- hexagonal La2O3 [P-3m1, trigonal], Al–H complex (Al_{La}–H_{i}), charge state +1: r²SCAN (remark: such values missed their lab check, which had only other elements) ΔEB(La 3d) relative to the perfect crystal (initial state, mean of 2 atoms 3.2 Å from the defect centre) 0.29 eV, ΔEB(La 3d) relative to the perfect crystal (initial state, mean of 2 atoms 3.6 Å from the defect centre) 0.12 eV, ΔEB(La 3d) relative to the perfect crystal (initial state, mean of 2 atoms 3.8 Å from the defect centre) 0.15 eV, initial-state La 3d core-level binding energy shift relative to the pristine crystal for an atom 3.9 Å from the defect center 0.26 eV, initial-state La 3d core-level binding energy shift relative to the pristine crystal for an atom 4.5 Å from the defect center 0.13 eV, ΔEB(La 3d) relative to the perfect crystal (initial state, mean of 2 atoms 4.6 Å from the defect centre) 0.26 eV
- monoclinic ZrO2 [P21/c], Mg on Zr's site next to a vacancy of O, charge +1, spin 1/2, on the O site with 3 Zr at a mean 2.09 Å, about C1 symmetry: HSE06 (remark: this charge is never the stable one) total magnesium spin population 0.00 electrons, total oxygen spin population 1.03 electrons, total zirconium spin population -0.03 electrons
- amorphous In-Ga-Zn-O (In:Ga:Zn = 3:2:1), In atom (bonded to 6 O and 1 H; to 6 O without the defect; 2.43 Å from the defect) at an O vacancy holding two H (charge 0; as two H on metals; the missing O was bonded to 2 In and 1 Ga; nearest metals Ga at 2.0 Å, In at 2.0 Å, In at 2.2 Å, Ga at 3.2 Å and Ga at 3.4 Å): r²SCAN (remark: not checked against measurements; a learned potential made the glass; with the core hole its sign may differ) initial-state ΔBE(In 1s) vs. the In mean in the defect-free film -0.15 eV, In 1s binding energy shift without final-state effects, relative to the same atom in the absence of the defect -0.03 eV
- TiSi2O6 (amorphous), one H2O molecule: r²SCAN on r²SCAN+rVV10 geometries (remark: not checked against measurements; a learned potential made the glass; in some cells one of the path's saddles is unconfirmed, so the barrier may be too low, or a lower path may be missing) median permeation activation energy EP (5 cells, maximum along the most favorable pathway through the glass, measured from the free gas) 0.27 eV, diffusion energy barrier ΔE_diff (top of the easiest pathway through the glass, with the lowest-energy site as zero), median value for 5 cells 1.17 eV